Pb₂Sn₄S₃Se₃ (space group P2/m), -0.8% biaxial strain in the (001) plane / DFT (PBEsol) / cell parameter a 7.179 Å / b-axis length 4.143 Å / unit-cell parameter c 10.30 Å / ρ_calc 6.623 g/cm3 / average nearest-neighbour interatomic distance 2.930 Å / shortest Sn–neighbor distance in the first coordination shell 2.912 Å
TaSnS₄ (space group P2/m) / r2SCAN+rVV10 (remark: doubtful: it includes the strain energy of another functional's geometry) / ΔHf -0.87 eV atom⁻¹
ThPd₂Si₂ (space group I4/mmm), +0.8% biaxial strain in the (001) plane / DFT (r2SCAN) / electronic DOS in a window of about ±0.2 eV centered on the Fermi energy 0.416 states/eV per atom / total energy per atom referenced to zero strain 1.352 meV/atom / mean in-plane stress σ∥ (positive = tensile) 1.383 GPa
Mg₃CdO₄ (space group Pm3̄m), +2% biaxial strain in the (001) plane / PET-OMAD-S (machine-learned potential) / V/N 10.9 A^3/atom
La₂FeScO₆ (space group P4/mmm), at 5 GPa / DFT (r2SCAN) / electronic DOS in a window of about ±0.2 eV centered on the Fermi energy 0.223 states/eV per atom / spin polarization around the Fermi energy -24.47 %
La₅Ge₃ (space group P6₃/mcm) / DFT (PBE) / electronic DOS in a window of about ±0.4 eV centered on the Fermi energy 0.980 states/eV per atom
Cd2HgSSe2 (space group I-4m2) / revPBE+D3(BJ) (remark: doubtful: the gap is so narrow that the bands may be inverted) / directionally averaged hole effective mass (harmonic mean) 0.084 m_0
Cr₂SSe (space group P4mm) / rev-vdW-DF2 / V/N 17.5 A^3/atom